Ba deposited on amorphous Al2O3 by r2SCAN (remark: a learned potential made the glass; this method failed a lab check: effective work function on HfO₂) → EWF 3.346 eV
crystalline Ni3Mo deposited on amorphous HfO2, interfacial oxygen 2 nm⁻² by r2SCAN (remark: a learned potential made the glass; this method failed its lab check) → EWF 4.577 eV
crystalline Mo3TaN4 deposited on amorphous Al2O3, interfacial oxygen 4.5 nm⁻² by r2SCAN (remark: a learned potential made the glass; this method failed its lab check) → EWF 4.928 eV
largely disordered CaZr deposited on amorphous HfO2 by r2SCAN (remark: a learned potential made the glass; this method failed its lab check) → EWF 3.296 eV
Ti3Pb deposited on amorphous SiO2 by r2SCAN (remark: a learned potential made the glass) → EWF 4.058 eV, Φ_m,vac (separated metal slab) 4.081 eV, unrelaxed interfacial separation energy per unit area 0.675 J m-2
largely disordered BeIr deposited on amorphous Al2O3, interfacial oxygen 4.5 nm⁻² by r2SCAN (remark: a learned potential made the glass; this method failed its lab check) → EWF 4.550 eV
crystalline MoWN2 deposited on amorphous HfSiO4, interfacial oxygen 2 nm⁻² by r2SCAN (remark: a learned potential made the glass; this method failed its lab check) → EWF 4.654 eV
crystalline V3MoC4 deposited on amorphous Al2O3, interfacial oxygen 2 nm⁻² by r2SCAN (remark: a learned potential made the glass; this method failed its lab check) → EWF 5.377 eV
crystalline HfTiC2 deposited on amorphous Al2O3, interfacial oxygen 4.5 nm⁻² by r2SCAN (remark: a learned potential made the glass; this method failed its lab check) → EWF 3.641 eV
crystalline Pt3Ir deposited on amorphous ZrO2, interfacial oxygen 7 nm⁻² by r2SCAN (remark: a learned potential made the glass; this method failed its lab check) → EWF 6.334 eV
crystalline WN deposited on amorphous Al2O3, interfacial oxygen 2 nm⁻² by r2SCAN (remark: a learned potential made the glass; this method failed its lab check) → EWF 4.414 eV
crystalline Zr3AlC4 deposited on amorphous Al2O3, interfacial oxygen 4.5 nm⁻² by r2SCAN (remark: a learned potential made the glass; this method failed its lab check) → EWF 3.633 eV
crystalline Hf3TaN4 deposited on amorphous HfO2, interfacial oxygen 7 nm⁻² by r2SCAN (remark: a learned potential made the glass; this method failed its lab check) → EWF 4.028 eV
Mg3Ti on amorphous HfO2 by r2SCAN (remark: a learned potential made the glass; this method failed a lab check: effective work function on HfO₂) → EWF 3.380 eV
crystalline Ti3TaN4 deposited on amorphous Al2O3 by r2SCAN (remark: a learned potential made the glass; this method failed its lab check) → EWF 3.215 eV
crystalline Nb deposited on amorphous ZrO2, interfacial oxygen 2 nm⁻² by r2SCAN (remark: a learned potential made the glass; this method failed its lab check) → EWF 3.578 eV
Pb3Y deposited on amorphous SiO2 by r2SCAN (remark: a learned potential made the glass) → EWF 4.138 eV, Φ_m,vac (separated metal slab) 3.912 eV, unrelaxed interfacial separation energy per unit area 0.207 J m-2
crystalline Zr3TaN4 deposited on amorphous HfO2 by r2SCAN (remark: a learned potential made the glass; this method failed its lab check) → EWF 4.533 eV
largely disordered Hf3Cr deposited on amorphous Al2O3, interfacial oxygen 4.5 nm⁻² by r2SCAN (remark: a learned potential made the glass; this method failed its lab check) → EWF 3.625 eV
crystalline Ti3Al deposited on amorphous HfO2, interfacial oxygen 4.5 nm⁻² by r2SCAN (remark: a learned potential made the glass; this method failed its lab check) → EWF 3.693 eV
Mo3Ni deposited on amorphous ZrO2 by r2SCAN (remark: a learned potential made the glass; this method failed a lab check: effective work function on HfO₂) → EWF 4.075 eV
Y3Hf on amorphous Al2O3 by r2SCAN (remark: a learned potential made the glass; this method failed a lab check: effective work function on HfO₂) → EWF 3.376 eV
crystalline Ir3Rh deposited on amorphous HfO2, interfacial oxygen 4.5 nm⁻² by r2SCAN (remark: a learned potential made the glass; this method failed its lab check) → EWF 5.539 eV
crystalline TaTiN2 deposited on amorphous ZrO2 by r2SCAN (remark: a learned potential made the glass; this method failed its lab check) → EWF 3.762 eV
AuMo deposited on amorphous Al2O3 by r2SCAN (remark: a learned potential made the glass; this method failed a lab check: effective work function on HfO₂) → EWF 4.461 eV
crystalline MoZrC2 deposited on amorphous HfO2, interfacial oxygen 4.5 nm⁻² by r2SCAN (remark: a learned potential made the glass; this method failed its lab check) → EWF 3.877 eV
Cd3Nb deposited on amorphous ZrO2 by r2SCAN (remark: a learned potential made the glass; this method failed a lab check: effective work function on HfO₂) → EWF 3.808 eV
PdV deposited on amorphous ZrO2 by r2SCAN (remark: a learned potential made the glass; this method failed a lab check: effective work function on HfO₂) → EWF 4.240 eV
BiOs deposited on amorphous HfO2 by r2SCAN (remark: a learned potential made the glass; this method failed a lab check: effective work function on HfO₂) → EWF 4.292 eV
crystalline W on amorphous Al2O3 by r2SCAN (remark: a learned potential made the glass; this method failed its lab check) → EWF 4.354 eV
crystalline HfNbN2 deposited on amorphous HfSiO4, interfacial oxygen 2 nm⁻² by r2SCAN (remark: a learned potential made the glass; this method failed its lab check) → EWF 4.329 eV
crystalline NbAlC2 deposited on amorphous Al2O3 by r2SCAN (remark: a learned potential made the glass; this method failed its lab check) → EWF 3.843 eV